According to HSE06, Cl on C's site next to a vacancy of Si in 4H-SiC [P63mc] (on the hexagonal site of C and the quasi-cubic site of Si, net spin 1 μB at charge 0 and 0 μB at charge -1) (remark: the carrier changes its orbital on the way; such barriers missed their lab check, and real ones can be far lower) has an electron capture barrier Eb (classical, CCD, initial charge state q = 0) of 0.43 eV, a Marcus activation energy for electron capture by the defect in charge state 0 of 0.49 eV and a nonradiative hole capture barrier in the Marcus approximation, charge state -1 before capture of 1.57 eV.